DFT results

LDA run on CuTi5Sb2 (No. 140), Hf substituting for Ti (6-fold site), 10% Hf finished: density of electronic states g(E) within roughly 0.4 eV on either side of the Fermi level = 1.207 states/eV per atom
HISS run on Pt5W (100) (No. 65), 3.9 Å film finished: density of electronic states g(E) within roughly 0.2 eV on either side of the Fermi level = 0.497 states/eV per atom
PBEsol run on TiRh3 (P63/mmc), (0001) surface, 10.8 Å film finished: density of electronic states g(E) within roughly 0.2 eV on either side of the Fermi level = 0.939 states/eV per atom
Stillinger-Weber (force field) run on Zn3S2Te (11-20) (No. 156), 7.9 Å film finished: surface formation energy = 0.88 J m-2
r2SCAN run on Cd5Zn3S8 (P3m1) finished: unit cell dimension a = 4.011 Å, c lattice constant = 26.58 Å
GAM run on NiCuGa4 (Fmmm), Zn substituting for Ni, 1 in 4 finished: substitutional energy = 1.34 eV
HSE06 run on Ce2SeF4 (R-3m) (remark: doubtful: it includes the strain energy of another functional's geometry) finished: E_f = -3.72 eV atom⁻¹
PBEsol run on zirconium(IV) selenide (No. 129), Bi substituting for Se (8-fold site), 1 in 16 finished: density of electronic states g(E) within roughly 0.4 eV on either side of the Fermi level = 0.561 states/eV per atom
PET-OMat-S (machine-learned potential) run on GaCo6Nb4Ge (No. 187) finished: second-order elastic constant C44 = 67.09 GPa, highest zone-center phonon frequency of the computed cell = 360.3 cm^-1, Poisson's ratio νH in the Hill approximation = 0.298, polycrystalline longitudinal sound velocity = 5.832 km/s, transverse elastic wave velocity in the polycrystal = 3.126 km/s, Debye characteristic temperature from elastic data = 438.6 K
r2SCAN run on SnAl3Nb12 (No. 47), neutral Al monovacancy (site 1 of 2), 32-atom cell, from the pure elements finished: formation energy = 4.11 eV
BEEF-vdW run on Pd12VY3 (No. 123), neutral Y monovacancy (site 2 of 2), 32-atom cell finished: density of electronic states g(E) within roughly 0.4 eV on either side of the Fermi level = 0.732 states/eV per atom
AM05 run on Ga3Cu4ScO8 (No. 10), neutral O monovacancy (site 2 of 4), 32-atom cell, from the pure elements (remark: doubtful: it includes the strain energy of another functional's geometry) finished: formation energy = 4.71 eV
r2SCAN run on Zn4IrSc5 (No. 123) finished: density of electronic states g(E) within roughly 0.2 eV on either side of the Fermi level = 0.685 states/eV per atom
PBEsol run on SnSi3C2Ge2 (P3m1), (11-20) surface, 9.0 Å film finished: CBM depth below vacuum = 4.62 eV
HSE06 run on CsCuS (Cmcm), Se substituting for S, 1 in 12 finished: substitutional energy = 0.09 eV
rMS-RPBEl run on Hf7C2N5 (I4/mmm) finished: density of electronic states g(E) within roughly 0.4 eV on either side of the Fermi level = 0.239 states/eV per atom
rVV10 run on NiCo3O8 (No. 166), neutral antisite Ni on the Co sublattice, 24-atom cell, from the pure elements finished: formation energy = 0.49 eV
HSE06 run on GaMg3 (No. 59), Sn substituting for Ga, 1 in 8 finished: density of electronic states g(E) within roughly 0.4 eV on either side of the Fermi level = 0.362 states/eV per atom
r2SCAN run on tricopper germanide (10-11) (No. 194), 12.2 Å film finished: density of electronic states g(E) within roughly 0.2 eV on either side of the Fermi level = 0.297 states/eV per atom
BEEF-vdW run on NiMgSi (No. 139), neutral antisite Si on the Mg sublattice, 30-atom cell, from the pure elements (remark: doubtful: it includes the strain energy of another functional's geometry) finished: formation energy = 0.80 eV
r2SCAN run on Al4PAsSb2 (No. 160), Ge substituting for Al (next to 1 As and 3 P), 1 in 16 (remark: doubtful: the moment doesn't fit the electron count, so bands are partly filled on this k-mesh) finished: M_tot per cell = 0.559 μB, largest local magnetic moment (spin contribution) = 0.093 μB
HSEsol run on NiMoP (001) (No. 62), 10.4 Å film finished: density of electronic states g(E) within roughly 0.2 eV on either side of the Fermi level = 0.393 states/eV per atom
OFR2 run on Pd13Mo3 (No. 38) finished: density of electronic states g(E) within roughly 0.4 eV on either side of the Fermi level = 0.922 states/eV per atom
HSE06 run on Co5Ge3 (P63/mcm), (10-11) surface, 3.7 Å film finished: magnetization M = 1.11 μ_B/atom